Calculated properties

## ordered In$_{0.25}$Ga$_{0.75}$P in R3m, -1.5% (0001) biaxial strain
HSE06 hybrid DFT results
calculated band gap E$_g$: 1.9 eV

## Ba$_4$O$_6$Pd in R$\bar{3}$c, +2.4% (10$\bar{1}$0) biaxial strain
LAK results
remark: doubtful
average electron effective mass: 2.33 m0

## Li$_2$O$_4$RhSc in P$\bar{3}$m1, at 7.5 GPa
DFT (PBEsol) results
volume change: -5.042 %

## Bi2FeAlO6 in R3, +2% biaxial strain in the (0001) plane, other dimensions held
PET-OMat-S (machine-learned potential) results
remark: not the ground state
E$_{strained}$ − E$_{unstrained}$: 10.26 meV per atom
mean in-plane stress σ$_∥$ (positive = tensile): 6.398 GPa

## Mg$_2$PdZn in P4/mmm
DFT (PBEsol) results
calculated band gap E$_g$: 0.0 eV

## ordered Cd$_{0.5}$Zn$_{0.5}$WO$_4$ in P2, uniaxially strained by -0.8% along [001]
CHGNet 0.3.0 (machine-learned potential) results
E$_{strained}$ − E$_{unstrained}$: 0.291 meV per atom
uniaxial stress σ (positive in tension): -0.908 GPa

## O$_3$Sn$_2$ in P2$_1$/c
LAK results
average electron effective mass: 0.87 m0

## Cu2TlS2 in I4/mmm
TPSS results
calculated band gap E$_g$: 0.0 eV

## SrHgPBr in Pmm2, -1% uniaxial strain along [001]
DFT (PBE) results
maximum distance from Sr to its first-shell neighbors: 3.228 Å

## BaCa$_2$F$_6$ in P$\bar{3}$m1, lattice fixed to that of SrCa$_2$F$_6$
DFT (PBEsol) results
calculated lowest direct band-gap energy E$_{dir}$: 7.159 eV

## AsHZn$_2$ in P4/mmm
DFT (PBE) results
second-order elastic constant C$_{13}$: 51.41 GPa
second-order elastic constant C$_{33}$: 121.9 GPa
second-order elastic constant C$_{44}$: 31.13 GPa
ν (Hill average): 0.349
longitudinal sound velocity v$_l$ (polycrystalline): 4.396 km/s
polycrystalline transverse sound velocity: 2.119 km/s

## LaTe$_3$ in Cmcm, uniaxially strained by +2% along [010]
DFT-LDA results
cell volume per atom: 32 Å^3/atom

## SnS2 in I-42d
DFT-LDA results
calculated lowest direct band-gap energy E$_{dir}$: 1.420 eV
experiment: SnS2 (CdI2 type, P-3m1): smallest direct gap = 2.88 eV (single crystal, forbidden direct transitions, optical absorption)

## CuZr in Cmcm
MACE-MPA-0 (machine-learned potential) results
formation energy per atom: -0.1 eV atom⁻¹

## Cs$_2$F$_6$Si in Fm$\bar{3}$m, lattice fixed to that of Cs$_2$GeF$_6$
BLYP results
average electron effective mass: 0.51 m0

## Ga$_2$MoO$_6$ in P4$_2$/mnm
CHGNet 0.3.0 (machine-learned potential) results
compression modulus: 146 GPa